Calculated properties

1. monoclinic Cd8SSeTe6 (Pm): rev-vdW-DF2 (remark: doubtful: it includes the strain energy of another functional's geometry) formation energy referenced to the R3m phases of Cd4STe3 and Cd4SeTe3 -0.481 meV/atom